[r²SCAN, from the Fermi surface] TiTaN2 [P63/mmc]: mean plasma frequency = 4.25 eV
[hybrid DFT (HSE06)] tetragonal ordered Sn0.25Ge0.5Si0.25 [I-42d]: theoretical least direct gap = 1.05 eV
[hybrid DFT (HSE06)] triclinic CdZn5Se3S3 [P1]: theoretical least direct gap = 2.52 eV, density = 4.77 g/cm³, energy above competing phases = 16 meV/atom
[r²SCAN+D4] trigonal GeSb4Se4 [P-3m1]: net moment = 0.00 μB per atom